DD-r²SCANH run on chalcopyrite ZnGeAs2 (I-42d, #122), [100] axis strained uniaxially by -2% finished: calculated E_g = 0.92 eV [expt.: unstrained ZnGeAs2 (chalcopyrite, I-42d): band gap 1.15 eV (300 K)]
HSE06 run on Ga3BP3Bi (Amm2) finished: calculated E_g = 0.95 eV
HISS run on LaNiO4 (P-1, #2) (remark: doubtful) finished: calculated E_g = 3.26 eV
B1WC run on ordered Rb0.5K1.5S (P-4m2, #115) finished: calculated E_g = 3.20 eV
r²SCAN run on AlNbO4 (I-4m2), +2% biaxial strain in the (001) plane finished: calculated E_g = 2.16 eV
HSE06 run on SnSi5 (I-4m2) finished: calculated E_g = 0.92 eV
HSE06 run on Hf3ZrCN3 (Pm-3m, #221), ε_biax = +1.6% in the (110) plane finished: calculated E_g = 0.00 eV
QSGW run on AlSiP (P3m1, #156), ε_biax = -3% in the (0001) plane finished: calculated E_g = 1.46 eV